Computed values

orthorhombic Ca$_5$Ga$_3$ [Fmmm], neutral vacant Ga site (site 2 of 3), supercell size: 32 atoms by r2SCAN meta-GGA (remark: doubtful: the average over energy may be far from the value at the Fermi level itself, and can even change the other way) → D(E) averaged from about 0.4 eV below to about 0.4 eV above E$_F$ 0.740 states/eV per atom
GdPtSi, (110) film, about 7 Å thick, with Au for the outermost Pt by DFT (PBEsol) → work function 3.90 eV
TaSe2 [P-6m2], sheet, 4 layers by GAM → D(E) averaged from about 0.2 eV below to about 0.2 eV above E$_F$ 0.780 states/eV per atom
D019 Fe3Ge [P63/mmc], Al substituting for Fe, 1 in 18 by DFT (PBEsol) → D(E) averaged from about 0.4 eV below to about 0.4 eV above E$_F$ 0.894 states/eV per atom, spin polarisation of the electronic states near the Fermi level -27.32 %, total spin magnetic moment of the cell 33.06 μ_B, largest on-site spin moment 2.130 μ_B